Calculated properties

Task: estimate the r2SCAN+rVV10 result for the reaction H* + H* → H2(g) (recombinative desorption) at neighbouring atoms of two dimers in one row (Ge-H and Ge-H) on otherwise clean Si(001)-2×1, with its top two layers of Ge (surface supercell of 2.36 nm²) (remark: the reference surface relaxed to a lower form).
Answer: d(H–H) at the TS (bond formed) 1.05 Å, R(Ge-H) in the transition-state geometry, shorter of the two bonds broken 1.80 Å, R(Ge-H) in the transition-state geometry, longer of the two bonds broken 1.82 Å and lower bound on the imaginary frequency of the transition state 951 1/cm

Task: estimate the r2SCAN+rVV10 result for the reaction SiH2* → Si* + H2(g) (elimination from an adsorbed fragment; the group's H leaves with one of its own H atoms) bridging neighbouring atoms of two dimers in one row (Ge and Ge) on clean Ge(001)-(2×1) apart from the reaction site (surface supercell of 2.56 nm²).
Answer: d(H–H) at the TS (bond formed) 1.06 Å, R(Si-H) in the transition-state geometry, shorter of the two bonds broken 1.59 Å, R(Si-H) in the transition-state geometry, longer of the two bonds broken 1.65 Å and lower bound on the imaginary frequency of the transition state 971 1/cm